First-principles data

According to DFT-HSE06, a Sn-on-Hf substitution adjacent to a La-on-Hf substitution in monoclinic hafnium(IV) oxide (remark: shallow levels aren't counted) has a highest stable charge state of 2 e and a lower limit of the stable charge-state range of -3 e.
At the DFT-HSE06 level, an O vacancy defect in hexagonal germanium(IV) oxide (remark: shallow levels aren't counted) shows a highest stable charge state of 2 e and a lower limit of the stable charge-state range of 0 e.
At the DFT-HSE06 level, substitutional In adjacent to substitutional Ga in diamond cubic elemental silicon in No. 227 (remark: shallow levels aren't counted) shows a highest stable charge state of 0 e and a lower limit of the stable charge-state range of -2 e.
According to DFT-HSE06, Zr on Si's site next to Zr on Si's site in α-quartz SiO2 in P3221 (remark: shallow levels aren't counted) has a highest stable charge state of 1 e and a lower limit of the stable charge-state range of -1 e.
At the DFT-HSE06 level, a S vacancy defect adjacent to a Mo-on-W substitution in 2H-tungsten(IV) sulfide in No. 194 (remark: shallow levels aren't counted) shows a highest stable charge state of 0 e and a lower limit of the stable charge-state range of -1 e.
According to DFT-HSE06, a Mg-on-Ti substitution adjacent to a F-on-O substitution in anatase titanium(IV) oxide in No. 141 (remark: the host may rearrange around F_O–Mg_Ti(+1); shallow levels aren't counted) has a highest stable charge state of 1 e.
According to DFT-HSE06, a Mg-on-Ga substitution adjacent to a C-on-O substitution in monoclinic gallium sesquioxide (remark: C_O–Mg_Ga(+5) has rearranged away from the named sites; C_O–Mg_Ga(+5) may not be converged; the host may rearrange around C_O–Mg_Ga(+5); shallow levels aren't counted) has a highest stable charge state of 5 e.
At the DFT-HSE06 level, Li on Ga's site next to Mn on Ga's site in wurtzite GaN in P63mc (remark: shallow levels aren't counted) shows a highest stable charge state of 1 e and a lower limit of the stable charge-state range of -3 e.
According to DFT-HSE06, interstitial H adjacent to a Ca-on-Zr substitution in monoclinic zirconium(IV) oxide in No. 14 (remark: the host may rearrange around Ca_Zr–H_i(+1); shallow levels aren't counted) has a highest stable charge state of 1 e.
At the DFT-HSE06 level, an Al vacancy defect adjacent to a Ga-on-Al substitution in θ-aluminum(III) oxide in No. 12 (remark: shallow levels aren't counted) shows a highest stable charge state of 1 e.
At the DFT-HSE06 level, a S-on-N substitution in 2H-aluminium nitride (remark: shallow levels aren't counted) shows a highest stable charge state of 1 e and a lower limit of the stable charge-state range of 0 e.
At the DFT-HSE06 level, a P-on-Si substitution adjacent to a N-on-C substitution in 4H-carborundum (remark: shallow levels aren't counted) shows a highest stable charge state of 2 e and a lower limit of the stable charge-state range of 0 e.
At the DFT-HSE06 level, O on P's site next to P on In's site in zinc-blende InP in F-43m (remark: shallow levels aren't counted) shows a highest stable charge state of 3 e and a lower limit of the stable charge-state range of 1 e.
According to DFT-HSE06, a Ge vacancy defect adjacent to a B-on-Ge substitution in zinc blende Si0.5Ge0.5 (an ordered alloy) (remark: B_Ge–v_Ge(0) can rearrange into a lower defect; shallow levels aren't counted) has a highest stable charge state of 0 e.
At the DFT-HSE06 level, a Si-on-Hf substitution adjacent to a Ga-on-Hf substitution in ordered Hf0.5Zr0.5O2 in No. 7 (an ordered alloy) (remark: the host may rearrange around Ga_Hf–Si_Hf(+2); shallow levels aren't counted) shows a highest stable charge state of 2 e.
According to DFT-HSE06, interstitial F next to interstitial F in InGaZnO4 in P2/m (an ordered alloy) (remark: shallow levels aren't counted) has a highest stable charge state of 0 e and a lower limit of the stable charge-state range of -2 e.
At the DFT-HSE06 level, an O-on-As substitution adjacent to antisite As on the Ga sublattice in zinc blende gallium monoarsenide in No. 216 (remark: shallow levels aren't counted) shows a highest stable charge state of 1 e and a lower limit of the stable charge-state range of -1 e.
According to DFT-HSE06, Sc on Mg's site next to Sc on Mg's site in MgO in Fm-3m (remark: shallow levels aren't counted) has a highest stable charge state of 2 e and a lower limit of the stable charge-state range of 0 e.
At the DFT-HSE06 level, the C self-interstitial adjacent to substitutional Si in diamond (carbon) (remark: shallow levels aren't counted) shows a highest stable charge state of 1 e and a lower limit of the stable charge-state range of -2 e.
According to DFT-HSE06, an As vacancy defect adjacent to a Be-on-Al substitution in cubic aluminium arsenide (remark: shallow levels aren't counted) has a highest stable charge state of 2 e.
At the DFT-HSE06 level, a S-on-O substitution adjacent to a N-on-O substitution in wurtzite zinc monoxide in No. 186 (remark: N_O–S_O(+4) may not be converged; N_O–S_O can rearrange into a lower defect; shallow levels aren't counted) shows a highest stable charge state of 4 e.
According to DFT-HSE06, interstitial H adjacent to interstitial H in zircon (ZrSiO4) (remark: shallow levels aren't counted) has a highest stable charge state of 2 e and a lower limit of the stable charge-state range of -2 e.